{"formula": "HfO2", "sg": "Pca21", "case": "N on O's site next to interstitial H, charge -1, spin 1/2, on the O site with 3 Hf at a mean 2.10 Å, about C1 symmetry, nucleus: Hf with 7 O at 2.07 to 2.39 Å, 3.21 Å from the atom with the most spin", "xc": "r2SCAN on HSE06 geometries", "remark": "hardly checked against measurements for such a metal; this charge is never the stable one; the electron may be partly the host's own; the orbital term is left out, and may be large; the isotropic part lacks core polarization", "isotropic ¹⁷⁷Hf hyperfine coupling a [MHz]": -13.2, "axial ¹⁷⁷Hf hyperfine coupling b (A∥ = a + 2b) [MHz]": 4.37}
{"formula": "silanol-terminated SiO2 (α-cristobalite, (101) face) with 4.9 single ≡Si–OH sites per nm²", "case": "Cl atom (in Cl3HTa; bonded to Ta; Cl-Ta 2.35 Å; one of 2 alike) of the adsorbed product of the step O-TaCl4* + SiH4 → O-TaHCl3* + SiH3Cl (earlier: TaCl5 binds at O-H and loses Cl as HCl), surface concentration Γ = 0.61 nm⁻²", "xc": "PBEsol ΔSCF on r2SCAN+rVV10 geometries", "remark": "not checked against measurements; the product may have lower forms", "core-level Cl 2p3/2 binding-energy shift (relative to Cl bonded to Ta in gaseous TaCl5, a mean over 5 such atoms) [eV]": -1.04}
{"formula": "Mo", "sg": "Im-3m", "case": "randomly placed Zr atoms on Mo sites, 12.0 per 100 lattice sites, atoms at rest, averaged over directions", "xc": "r2SCAN + Kubo-Greenwood on PBEsol geometries", "residual resistivity [μΩ cm]": 12.0, "residual resistivity per defect concentration [μΩ cm per % of sites]": 1.0}
{"formula": "cubic diamond (carbon)", "case": "iodine on a lattice site, defect charge +2, spin moment 1 μB, 1×10²⁰ defects per cm³, phonon-electron scattering not included", "xc": "r2SCAN + T-matrix and Boltzmann transport", "remark": "this method missed its lab check on dopants that give free carriers; leaves out scattering by the defect's spin or reorientation", "mean phonon-defect scattering rate from the mass change alone (4 THz) [ns⁻¹]": 7.6, "mean phonon-defect scattering rate from the mass change alone (6 THz) [ns⁻¹]": 160, "mean phonon-defect scattering rate from the mass change alone (8 THz) [ns⁻¹]": 820, "mean phonon-defect scattering rate from the mass change alone (12 THz) [ns⁻¹]": 99, "mean phonon-defect scattering rate from the mass change alone (16 THz) [ns⁻¹]": 59, "mean phonon-defect scattering rate from the mass change alone (24 THz) [ns⁻¹]": 76}
{"formula": "(10-14) MnCl2 surface", "case": "reaction Mn(PF3)2* + 2 Cl* → Mn vacancy + MnCl2(PF3)2(g) at a top Mn atom (originally bonded to 5 Cl), 1.58 nm² supercell", "xc": "rev-vdW-DF2//r2SCAN+rVV10", "remark": "not checked against measurements; a state may be metastable", "desorption energy of the etch product [eV]": 1.70}
{"formula": "AlSb(110) surface without adsorbates", "case": "reaction AsH2C(CH3)3(g) → AsHC(CH3)3* + H* (dissociative adsorption; AsHC(CH3)3 goes to the Al atom and H to the Sb atom) at two bonded surface atoms (bare Al and bare Sb), 1.61 nm² supercell", "xc": "r2SCAN+rVV10", "zero-point correction to the activation barrier (from the adsorbed state) [eV]": -0.11, "zero-point correction to the transition-state energy (relative to the separated reactants) [eV]": -0.09, "zero-point correction to the adsorption energy before reaction [eV]": 0.02, "zero-point correction to the reaction energy (from the separated reactants to the product) [eV]": -0.03}
{"formula": "atomic Ir adsorbed on Al/Ir-terminated IrAl(110) precovered with 15.6 Al per nm²", "case": "supercell area of 1.02 nm²", "xc": "rev-vdW-DF2", "work function change on adsorption [eV]": -0.12, "highest harmonic wavenumber of the adsorbate [cm-1]": 152}
{"formula": "rutile titania", "sg": "P4_2/mnm", "case": "titanium-site platinum, charge +1, spin 1/2, about C1 symmetry, nucleus: O with 1 Pt at 1.90 Å and 2 Ti at 2.12 to 2.15 Å, with the most spin", "xc": "r2SCAN on HSE06 geometries", "quadrupole coupling eQVzz/h of ¹⁷O [MHz]": 6.10, "net spin on the atom (in its Voronoi cell) [electrons]": 0.405}
{"formula": "lithium and tantalum co-doped AlN, hexagonal BN-like polymorph with planarity enforced, 8.33% and 8.33% of cation sites respectively", "case": "zero stress, one Al40Li4Ta4N48 special quasirandom structure (SQS)", "xc": "GGA-PBEsol", "remark": "not checked against measurements", "lattice constant a [Å]": 3.334, "lattice constant c [Å]": 4.214}
{"formula": "indium gallium zinc oxide (InGaZnO4)", "sg": "P2/m", "case": "zinc-site magnesium next to indium-site tungsten, Ga and Zn ordered in rows, charge +2, spin 1/2, on the In site with 6 O at a mean 2.19 Å, about C1 symmetry, nucleus: In with 6 O at 2.13 to 2.29 Å, 3.35 Å from the atom with the most spin, mean of 2 alike", "xc": "r2SCAN on HSE06 geometries", "remark": "sensitive to the k-mesh", "quadrupole coupling eQVzz/h of ¹¹⁵In [MHz]": 157, "net spin on the atom (in its Voronoi cell) [electrons]": 0.018}
{"formula": "zinc-blende ZnS", "sg": "F-43m", "case": "Au on Zn's site, net spin 2 μB at charge +1 and 1 μB at charge 0", "xc": "HSE", "mass-weighted displacement ΔQ between the charge states (+1/0) [amu^½ Å]": 1.92, "largest displacement of an atom between the charge states (+1/0) [Å]": 0.08}
{"formula": "the gas-phase oxidative addition Rh(CH2CHCH2)(CO)2 + PH3 → RhH(CH2CHCH2)(PH2)(CO)2", "xc": "transition-state theory with Eckart tunneling on ωB97M-V//ωB97X-D3(BJ)", "remark": "this method missed its lab check on rates; part of the path wasn't followed, so the barrier may be higher; may be far slower at low pressure", "log10 of the rate constant in cm³ molecule⁻¹ s⁻¹ (100 °C, high-pressure limit)": -19.8, "log10 of the rate constant in cm³ molecule⁻¹ s⁻¹ (200 °C, high-pressure limit)": -18.5, "log10 of the rate constant in cm³ molecule⁻¹ s⁻¹ (300 °C, high-pressure limit)": -17.6, "log10 of the rate constant in cm³ molecule⁻¹ s⁻¹ (400 °C, high-pressure limit)": -16.9}
{"formula": "m-zirconium oxide", "case": "oxygen-site nitrogen, 3-fold Zr-coordinated O site, mean distance 2.09 Å, total magnetic moment 0 μB for q = +5 and 1 μB for q = +4", "xc": "HSE", "remark": "it has rearranged away from the named sites; such values missed their lab check", "relaxation energy (charge +5, from the geometry of charge +4) [eV]": 1.36, "Huang Rhys factor (charge +5, from the geometry of charge +4)": 30, "effective phonon energy (charge +5, along the +5/+4 configuration coordinate) [meV]": 41, "relaxation energy (charge +4, from the geometry of charge +5) [eV]": 1.42, "Huang Rhys factor (charge +4, from the geometry of charge +5)": 29, "effective phonon energy (charge +4, along the +5/+4 configuration coordinate) [meV]": 45}
{"formula": "amorphous oxide of Ga and Zn in the atomic ratio 2:1", "case": "O atom (of a hydroxyl; neighbours Ga at 1.85 Å (which has 4 O), Ga at 2.09 Å (5 O); H at 0.987 Å; 0.99 Å from the defect) at interstitial H (charge +1; as a hydroxyl; nearest metals Ga at 2.3 Å, Ga at 2.4 Å, Ga at 2.6 Å, Zn at 2.6 Å and Zn at 3.0 Å)", "xc": "r²SCAN", "remark": "such values missed their lab check; a learned potential made the glass", "quadrupole coupling C_Q of ¹⁷O [MHz]": 6.23, "field-gradient asymmetry η": 0.33}
{"formula": "Zn2SnO4 (P4122) with H on 6.25% of the O sites (3.1×10²¹ cm⁻³)", "case": "periodic array of neutral dopants, site beside 3 Zn and 1 Sn, at the undoped r2SCAN lattice, site symmetry 1, no spin-orbit coupling", "xc": "LAK on r2SCAN geometries", "remark": "not checked against measurements", "computed band gap of the undoped host [eV]": 2.266}
{"formula": "GeO2/Ge(001) interface", "case": "Ge atom (bonded to 4 Ge at 2.43 to 2.48 Å; 3.3 Å from the defect's centre; 5.0 Å into the Ge from the interface) at interstitial H (charge +1; 7.3 Å into the Ge from the interface) in a stack", "xc": "r2SCAN ΔSCF on HSE06 geometries", "remark": "atoms' shifts narrowly missed their lab check; one small model of the interface", "core-level Ge 2p binding-energy shift (relative to the mean line inside the Ge without the defect) [eV]": 0.33}